Simulation summary

When TcRuBiO6 (No. 149) is calculated with DFT-r2SCAN, the theoretical density is 7.24 g/cm^3, the energy above the convex hull of competing phases is 46 meV/atom and the atomisation energy per atom is 4.90 eV atom⁻¹. We ran DFT-r2SCAN on MnCo2As (Fm-3m) and found that its theoretical density is 8.72 g/cm^3, its energy above the convex hull of competing phases is 60 meV/atom, its atomisation energy per atom is 4.08 eV atom⁻¹ and its D(EF) is 0.28 per eV per atom.